{"formula": "Mn3CdO4", "sg": "P-43m", "xc": "r2SCAN+U", "stabilization energy of the most stable spin configuration found, collinear or not, relative to the trial's own configuration [meV per magnetic atom]": 10.8, "energy gain of noncollinear order at fixed geometry [meV per magnetic atom]": 12.2, "spin-spin angle θij of the nearest noncollinear pair [deg]": 124, "noncollinear (NCL) energy gain ΔE vs. the lowest collinear (CL) state [meV per magnetic atom]": 9.4, "noncoplanar energy gain ΔE vs. the lowest collinear or coplanar spin arrangement [meV per magnetic atom]": 0.0, "energy of the FM state above the lowest magnetic order (collinear or noncollinear) [meV per magnetic atom]": 111}
{"formula": "Pt2LuSi2", "sg": "Fmmm", "xc": "r²SCAN", "total magnetic moment per atom [μB per atom]": 0.00}
{"formula": "PdNiRb2F6", "sg": "Fm-3m", "xc": "r2SCAN+U", "formation enthalpy [eV/atom]": -2.40}
{"formula": "elpasolite GaKRb2F6", "xc": "HSE06", "atomic volume [Å^3/atom]": 17.5}